Calculated properties

| crystal | space group | method | result |
|---|---|---|---|
| RbCON4H | P-1 | DFT (r2SCAN) | elastic constant (C11) 94.8 GPa; elastic constant (C12) 18.0 GPa; elastic constant (C13) 9.4 GPa; elastic constant (C22) 36.0 GPa; elastic constant (C23) 9.8 GPa; elastic constant (C33) 13.7 GPa |
| CaNiSn | P4/nmm | DFT (r2SCAN) | energy of formation -0.49 eV per atom |